First-principles data

At the HSE06 hybrid DFT level, CaLa₂CrO₆ (P1̄, triclinic) shows a high-frequency dielectric constant of 4.71, an index of refraction (n) of 2.17, a birefringence magnitude of 0.098, a R (below Eg) of 0.136 and an electronic polarizability of 17.4 Å³ per formula unit.

At the r2SCAN + SOC level, Ba₂Pb (Pnma, orthorhombic) (remark: The undoped crystal's own electrons and holes change the coefficient by 10 μV/K or more up to 10¹⁸ per cm³ at 300 K, up to 10¹⁹ at 600 K and up to 10²⁰ at 900 K, and the second set's often at heavier doping and lower temperature too. Those values, of which some even have their sign reversed, hang on the gap, and on giving electrons and holes the same relaxation time. r2SCAN usually makes a gap too narrow. HSE06 gives these bands a gap of 0.28 eV) shows an a-axis Seebeck coefficient αa (undoped, T = 300 K) of -124 μV/K, an a-axis Seebeck coefficient αa (undoped, T = 600 K) of -38 μV/K, an a-axis Seebeck coefficient αa (undoped, T = 900 K) of -71 μV/K, a Sb (undoped, 300 K) of -2 μV/K, a Sb (undoped, 600 K) of -43 μV/K and a Sb (undoped, 900 K) of -71 μV/K.

According to r2SCAN meta-GGA, BeP₂ (P4₁2₁2, tetragonal) has a largest linear electro-optic coefficient of 0.04 pm/V, a max. electro-optic FOM (n³r) of 1.04 pm/V and a maximum electro-optic figure of merit n³r/ε (ε along the field) of 0.12 pm/V.

According to r2SCAN meta-GGA, L21 Co₂MnSb has an average self-force constant of Co of 150 N/m, an average self-force constant of Mn of 140 N/m and an average self-force constant of Sb of 211 N/m.